DFT results

Co6Ni4Pd3Cu11 (I4/mmm), double counting: fixed, bands: pbesol, kelvin: 600 / PBEsol+DMFT at 600 K with a fixed double counting / magnetic-ion PDOS normalized to the total DOS at the poorer DMFT gap edge (0 when the gap is absent or determined by a wide band): 0.00 %